Calculated properties

DFT (PBEsol) gives Au8Cu6InGa (space group Cmmm) a near-Fermi-level density of states (DOS, window half-width ≈ 0.4 eV) of 0.303 states/eV per atom.
HSE06 hybrid DFT predicts that Va_{Co}^{0} (4-fold site) in TiCo2NiSi2 (space group Pmn21) (24-atom cell) has a near-Fermi-level density of states (DOS, window half-width ≈ 0.4 eV) of 0.390 states/eV per atom.
GAM gives W_{Nb}^{0} in TaNb2WSe8 (space group Imm2) (24-atom cell) (remark: doubtful: the cell's symmetry or starting geometry may have kept it from a lower structure) a near-Fermi-level density of states (DOS, window half-width ≈ 0.4 eV) of 0.540 states/eV per atom.
r2SCAN meta-GGA predicts that Y2Pt6P (space group C2/m) has a near-Fermi-level density of states (DOS, window half-width ≈ 0.4 eV) of 0.353 states/eV per atom.
r2SCAN meta-GGA predicts that MnNi5P (space group P4/mmm) has a near-Fermi-level density of states (DOS, window half-width ≈ 0.4 eV) of 0.627 states/eV per atom, a spin polarisation of the electronic states near the Fermi level of 5.93 % and a largest atomic spin magnetic moment of 3.778 Bohr magnetons.
mBEEF predicts that TaPt6Al (space group P4/mmm) has a near-Fermi-level density of states (DOS, window half-width ≈ 0.4 eV) of 0.296 states/eV per atom.
r2SCAN+SOC gives a neutral Kr interstitial in Mg3Si2 (space group P4/mbm) (40-atom cell) a near-Fermi-level density of states (DOS, window half-width ≈ 0.4 eV) of 0.266 states/eV per atom.
r2SCAN meta-GGA gives Pb_{Hf} (site 2 of 2) in Hf3Ti2N5 (space group I4/mmm) (1 in 15) a near-Fermi-level density of states (DOS, window half-width ≈ 0.4 eV) of 0.383 states/eV per atom.
HSE06 hybrid DFT gives Sn_{Ga}^{0} (4-fold site) in La2Cu4Ga3Sn (space group P-4m2) (30-atom cell) a near-Fermi-level density of states (DOS, window half-width ≈ 0.4 eV) of 0.423 states/eV per atom.
TM predicts that Sc_{Nb} in C15 NbCr2 (1 in 8) has a near-Fermi-level density of states (DOS, window half-width ≈ 0.4 eV) of 0.921 states/eV per atom.
SOGGA predicts that Co_{Sc}^{0} in ScCo2NiC (space group P4/mmm) (30-atom cell) has a near-Fermi-level density of states (DOS, window half-width ≈ 0.4 eV) of 0.806 states/eV per atom, a spin polarisation of the electronic states near the Fermi level of -20.86 %, a net spin magnetisation per cell of 3.349 Bohr magnetons and a largest atomic spin magnetic moment of 2.053 Bohr magnetons.
vdW-DF2 predicts that LiSr3Ru2O9 (space group P-3) has a near-Fermi-level density of states (DOS, window half-width ≈ 0.4 eV) of 0.605 states/eV per atom.
HSE12s predicts that Va_{Ni}^{0} (site 1 of 3) in PtNi5Al6 (space group Pmmm) (24-atom cell) has a near-Fermi-level density of states (DOS, window half-width ≈ 0.4 eV) of 0.288 states/eV per atom.
DFT (PBEsol) predicts that Ag_{Pd} (site 1 of 2) in Sr8Pd5Au (space group I-4) (20% Ag) has a near-Fermi-level density of states (DOS, window half-width ≈ 0.4 eV) of 0.479 states/eV per atom.
DFT-LDA predicts that Al_{Sb}^{0} (6-fold site) in In5AlAs3Sb3 (space group Amm2) (24-atom cell) has a near-Fermi-level density of states (DOS, window half-width ≈ 0.4 eV) of 0.404 states/eV per atom.
SCAN gives S_{Cl} in melanothallite (Cu2OCl2) (25% S) a near-Fermi-level density of states (DOS, window half-width ≈ 0.4 eV) of 0.521 states/eV per atom.
DFT (PBEsol) gives N_{i}^{0} in YRh5SnP2 (space group P4/mmm) (36-atom cell) a near-Fermi-level density of states (DOS, window half-width ≈ 0.4 eV) of 0.418 states/eV per atom.
r2SCAN+rVV10 gives Va_{Y}^{0} (20-fold site) in Y3Fe8Ni (space group R-3m) (36-atom cell) a near-Fermi-level density of states (DOS, window half-width ≈ 0.4 eV) of 0.682 states/eV per atom, a spin polarisation of the electronic states near the Fermi level of -50.34 %, a net spin magnetisation per cell of 58.33 Bohr magnetons and a largest atomic spin magnetic moment of 2.926 Bohr magnetons.
DFT (PBEsol) gives a neutral Ru-on-Ir antisite in W3Mo3RuIr (space group R3) (32-atom cell) a near-Fermi-level density of states (DOS, window half-width ≈ 0.4 eV) of 0.997 states/eV per atom.
HSE06 hybrid DFT gives Br_{Se} (3-fold site) in LaZr4Se8 (space group R-3m) (1 in 16) a near-Fermi-level density of states (DOS, window half-width ≈ 0.4 eV) of 0.371 states/eV per atom.
DFT (PBEsol) gives a neutral Ni-on-Cu antisite (next to 12 Cu and 1 Ni) in NiAg2Cu4 (space group I4mm) (35-atom cell) a near-Fermi-level density of states (DOS, window half-width ≈ 0.4 eV) of 0.513 states/eV per atom.
HSE06 hybrid DFT predicts that half-Heusler TmPtSb (remark: doubtful: the cells may be in different spin or electronic states, so their differences needn't come from the stated change) has a near-Fermi-level density of states (DOS, window half-width ≈ 0.4 eV) of 1.460 states/eV per atom, a spin polarisation of the electronic states near the Fermi level of -92.48 % and a largest atomic spin magnetic moment of 1.824 Bohr magnetons.
r2SCAN meta-GGA gives Sr substituting for Ba in BaCa2Au2 (space group Cmc21) (1 in 6) a near-Fermi-level density of states (DOS, window half-width ≈ 0.4 eV) of 0.661 states/eV per atom.
DFT (PBEsol) predicts that Y_{Au} in A15 V3Au (1 in 8) has a near-Fermi-level density of states (DOS, window half-width ≈ 0.4 eV) of 1.362 states/eV per atom.
optB88-vdW gives Rh_{Cu}^{0} in ScRhCu2 (space group P4/mmm) (32-atom cell) a near-Fermi-level density of states (DOS, window half-width ≈ 0.4 eV) of 0.183 states/eV per atom.
HISS predicts that Ti5Sn2 (space group C2/m) has a near-Fermi-level density of states (DOS, window half-width ≈ 0.4 eV) of 0.586 states/eV per atom.
HSE06 hybrid DFT predicts that Cd substituting for Na in Na2RuF6 (space group P-31m) (1 in 6) has a near-Fermi-level density of states (DOS, window half-width ≈ 0.4 eV) of 0.155 states/eV per atom, a spin polarisation of the electronic states near the Fermi level of -100 %, a net spin magnetisation per cell of 5 Bohr magnetons and a largest atomic spin magnetic moment of 1.160 Bohr magnetons.
DFT (PBEsol) predicts that Pt_{Cu}^{0} (next to 8 Cu, 3 Ni and 1 Pt) in PtNiCu6 (space group C2/m) (32-atom cell) has a near-Fermi-level density of states (DOS, window half-width ≈ 0.4 eV) of 0.571 states/eV per atom.
HSE06 hybrid DFT predicts that Va_{Y}^{0} (8-fold site) in Y5Si3 (space group I4/mcm) (32-atom cell) has a near-Fermi-level density of states (DOS, window half-width ≈ 0.4 eV) of 0.679 states/eV per atom.
HSE06 hybrid DFT gives PtCu4Ni2 (space group P-1) a near-Fermi-level density of states (DOS, window half-width ≈ 0.4 eV) of 0.404 states/eV per atom.
BEEF-vdW gives In_{Zn} in BaMgZn2Al2 (space group P-3m1) (1 in 8) a near-Fermi-level density of states (DOS, window half-width ≈ 0.4 eV) of 0.476 states/eV per atom.
MS-PBEl predicts that Co substituting for Ni (next to 3 Cu and 9 Ni) in NiCu (space group R-3m) (25% Co) has a near-Fermi-level density of states (DOS, window half-width ≈ 0.4 eV) of 0.751 states/eV per atom, a spin polarisation of the electronic states near the Fermi level of -42.59 %, a net spin magnetisation per cell of 3.028 Bohr magnetons and a largest atomic spin magnetic moment of 1.866 Bohr magnetons.